DFT results

Compound; Symmetry; Functional; Remark; Bulk over shear modulus; Longitudinal sound speed [km/s]; Transverse sound speed [km/s]; Mean sound speed [km/s]; Debye temperature [K]; Minimum lattice thermal conductivity [W/(m K)]
MgO6Pb2Te; Fm-3m; r²SCAN; -; 1.90; 5.18; 2.88; 3.21; 409; 1.1
Cs2O14Te2U3; P-1; r²SCAN; -; 1.52; 2.79; 1.65; 1.83; 201; 0.46
O12ReTm6; R-3; r²SCAN; -; 2.99; 5.05; 2.43; 2.73; 348; 1.0
6H-AlCaSi; -; r²SCAN; metallic, and in good metals electrons carry most of the heat; 1.38; 7.05; 4.28; 4.73; 500; 1.1
antifluorite Be2C; -; r²SCAN; -; 0.85; 14.6; 9.91; 10.8; 1705; 5.4
BaCCuF2O3; P6_3/m; r²SCAN; -; 2.03; 4.91; 2.67; 2.98; 384; 1.1
MnTe6Ti3; R-3; r²SCAN; metallic, and in good metals electrons carry most of the heat; 1.42; 3.56; 2.14; 2.37; 237; 0.49
AgAsPt5; P4/mmm; r²SCAN; metallic, and in good metals electrons carry most of the heat; 3.72; 4.07; 1.81; 2.04; 240; 0.67
LaNi2Sb2Sr; P-3m1; r²SCAN; metallic, and in good metals electrons carry most of the heat; 2.24; 4.17; 2.21; 2.47; 252; 0.56
LaN2Nb; Pnma; r²SCAN; metallic, and in good metals electrons carry most of the heat; 1.79; 6.69; 3.78; 4.21; 518; 1.4
O7Rb2Se2; C2/c; r²SCAN; -; 2.14; 3.14; 1.69; 1.88; 213; 0.52
Bi2FeMnO6; P1; r2SCAN+U; -; 1.95; 4.53; 2.50; 2.79; 357; 0.98